r2SCAN+rVV10 gives C14H9CuN6S (space group P-1) an energy above hull of 238 meV/atom, a cohesive energy of 5.26 eV/atom and a density of 1.84 g/cm³.
r2SCAN predicts that Rh4BiSb12 (rhodium bismuth antimonide) (space group Im-3, #204) has an elastic constant (C11) of 187 GPa, an elastic constant (C12) of 50.6 GPa and an elastic constant (C44) of 41.9 GPa.
r2SCAN+rVV10 gives CuBa2AsP (space group Cmc21, #36) a plasma frequency of 2.04 eV, a rms Fermi velocity of 3.02 ×10⁵ m/s, a resistivity times mean free path of 38.9 ×10⁻¹⁶ Ω m², a lowest plasma frequency of 0.65 eV, a highest plasma frequency of 3.29 eV and a resistivity times mean free path along best axis of 16.6 ×10⁻¹⁶ Ω m².
r2SCAN predicts that Eu2B5O9Cl (space group Pnn2, #34) has a net moment of 0.82 μB per atom.
r2SCAN predicts that InMgIO6 (space group P-31c, #163) has an electron density of states mass of 0.37 m_e, an effective density of conduction states at 300 K of 5.7e+18 per cm³, a distance to the next conduction band of 1.30 eV, a hole mass of 6.9 m_e, a hole density of states mass of 19 m_e and an effective density of valence states at 300 K of 2.1e+21 per cm³.
r2SCAN gives SrMg2Sn2O7 (space group I4/mmm) a mean Bader charge (Sr) of 1.66 e, a mean Bader charge (Mg) of 1.75 e, a mean Bader charge (Sn) of 2.60 e and a mean Bader charge (O) of -1.48 e.
r2SCAN+U shifted to the HSE06 gap gives Sr2CrCO3F5 (space group P21/c, #14) a refractive index at long wavelengths of 1.57, an electronic permittivity of 2.45, a refractive index at 589 nm of 1.58, a birefringence at long wavelengths of 0.095, a birefringence at 589 nm of 0.102 and a Abbe number of 69.
HSE06 predicts that K2Sc2Sb2S (space group I4/mmm) has a calculated band gap with spin-orbit coupling of 0.00 eV.
r2SCAN gives AgIn6Sn2 (space group C2/m) a unscreened plasma energy of free electrons of 6.41 eV, a least unscreened plasma energy over polarisations of 5.25 eV, a lowest plasmon of 11.26 eV, a plasmonic quality −ε1/ε2 at 633 nm of 1.3, a sunlight absorbed by an opaque piece of 17 % and a daylight through a 10 nm film of 15 %.
r2SCAN+U gives NaLiTi2O4 (sodium lithium titanium oxide) (space group P1, #1) an electron mass (along a) of 0.86 m_e, an electron mass (at 11° from [01−1]) of 1.6 m_e and an electron mass (at 9° from [011]) of 4.0 m_e.
r2SCAN gives ordered Ta0.125Nb0.875 (space group I4/mmm, #139) an elastic constant (C11) of 216 GPa, an elastic constant (C12) of 176 GPa, an elastic constant (C13) of 141 GPa, an elastic constant (C33) of 254 GPa, an elastic constant (C44) of 17.8 GPa and an elastic constant (C66) of 58.4 GPa.
r2SCAN+rVV10 predicts that Fr6H5Br (space group C2/m, #12) has a volume of 36.2 Å³ per atom.